DFT results

Q: What does rev-vdW-DF2 give for monolayer boron phosphide on a polar monolayer of α-In2Se3-type Ga2Se3 (2×2 on √3×√3 cells, rotated by 30°, the polar layer strained to fit, the polar layer's dipole towards boron phosphide, which lies on its fourfold side) (remark: not checked against measurements)?
A: The electrostatic potential step (vacuum above minus below) is 1.239 V.